When an O atom (bonded to 2 In and 1 Zn; 3.22 Å from the defect) at an O vacancy holding one H (charge +1; as H on metal; the missing O was bonded to 2 In, 1 Ga and 1 Zn; nearest metals Ga at 1.7 Å, In at 2.4 Å, Zn at 2.6 Å, In at 2.8 Å and Zn at 3.2 Å) in a-InGaZnO4 is calculated with r2SCAN (remark: such values missed their lab check; a learned potential made the glass), the ¹⁷O quadrupolar coupling constant C_Q is 5.82 MHz and the EFG asymmetry parameter η is 0.39.